Simulation summary

HSE06 ΔSCF on r2SCAN+rVV10 geometries gives a surface Ga atom (bonded to 3 O, and to O of the adsorbate; 1.2 Å below the adsorbate-free surface's top heavy atom) beside intact adsorbed AlMe2(OiPr) on OH-terminated amorphous InGaZnO4 (6.9 OH nm⁻²) (coverage 0.86 per nm²) (remark: its lab check passed, but had no case like this; one small patch, and a learned potential made the glass; the surface is metastable, as it has a lower form; a bond of the surface opens) an EB(Ga 2p3/2) − EB(substrate Ga 2p3/2) of 0.63 eV.
HSE06 ΔSCF on r2SCAN+rVV10 geometries predicts that a surface Ga atom (bonded to 3 N, and to N of the adsorbate; level with the adsorbate-free surface's top heavy atom; Ga-N 1.87 to 1.98 Å, Ga-adsorbate N 2.04 Å; one of 2 alike) beside the adsorbed product of the step Hf(NMe2)4 → Hf(NMe2)3* + NMe2* on GaN(10-10) (clean surface) (coverage 1.01 per nm²) (remark: its lab check passed, but had no case like this; the product may have lower forms) has an EB(Ga 2p3/2) − EB(substrate Ga 2p3/2) of 0.12 eV.
PBEsol ΔSCF on r2SCAN+rVV10 geometries predicts that a surface Ga atom (bonded to 3 As, and to O of the adsorbate; 0.5 Å below the adsorbate-free surface's top heavy atom) beside intact adsorbed EtOH on GaAs(110) (clean surface) (coverage 0.74 per nm²) (remark: its lab check passed, but had no case like this) has an EB(Ga 2p3/2) − EB(substrate Ga 2p3/2) of 0.16 eV.
r2SCAN ΔSCF on r2SCAN+rVV10 geometries predicts that a surface Ga atom (bonded to 4 O; 0.4 Å below the surface's top heavy atom; one of 4 alike) of bare β-Ga2O3(010) (remark: its lab check passed, but had no case like this; the surface is metastable, as it has a lower form) has an EB(Ga 2p3/2) − EB(substrate Ga 2p3/2) of 0.20 eV, a Ga 2p3/2 CLS in the initial-state approximation, relative to the substrate peak of 0.18 eV and a final-state contribution to the Ga 2p3/2 core-level shift relative to the substrate peak of 0.02 eV.
PBEsol ΔSCF on r2SCAN+rVV10 geometries gives a Ga atom (bonded to 3 N, and to O of the surface) of intact adsorbed Ga(NMe2)3 on low-cristobalite SiO2 (101) facet terminated by single silanols at 4.9/nm² (coverage 0.61 per nm²) (remark: not checked against measurements; at best metastable, as a reacted form is lower) a core-level Ga 2p3/2 binding-energy shift (relative to Ga bonded to 3 N in gaseous Ga(NMe2)3) of 0.55 eV.